First-principles data

## AlCr5 (Cmmm), (010)-oriented surface, 12.1 Å slab
GGA-PBEsol results
remark: doubtful
magnetization M: 0.4 Bohr magnetons per atom

## GeI2 (R-3m), neutral I_i center, 36 atoms per supercell
r2SCAN+rVV10 results
net spin magnetization integrated over the cell: 1 μ_B
maximum atom-resolved spin moment: 0.418 μ_B

## CaScCuSe3 (P21/m), (010) surface, 7.7 Å film
HSE results
calculated minimum direct band gap: 2.437 eV

## Zn2Au2Ca3Sb4 (P-3m1), neutral v_Ca center (12-fold site), 44-atom cell, μi = μi(pure element)
MACE-MPA-0 (machine-learned potential) results
formation enthalpy: 2.7 eV